With GGA-PBE, we obtain for WMoO6 (Pmc21) an average electron effective mass of 0.86 m_0.
With GGA-PBEsol, we obtain for a nanosheet of In3AlGa2Se6 an average electron effective mass of 0.18 m_0.
Calculations on LiY3S3Te2 (P-62m) with GGA-PBE (remark: doubtful) yield an average electron effective mass of 1.19 m_0.
With GGA-PBEsol, we obtain for ZnSnO3 (zinc metastannate) (C2/m) an average electron effective mass of 0.22 m_0.
With r²SCAN+rVV10, we obtain for Ge2Sb2Se5 (P-3m1) an average electron effective mass of 0.16 m_0.
Calculations on K2AgBi (Cmcm) with PW91 yield an average electron effective mass of 0.16 m_0.
With GGA-PBE, we obtain for Sn2SiHfO8 (Pmmm) an average electron effective mass of 0.29 m_0.
Calculations on rhombohedral bismuth telluride with GGA-PBEsol yield an average electron effective mass of 0.09 m_0. Measurements on it find an electron mass of 0.58 m_e (tetradymite, density-of-states).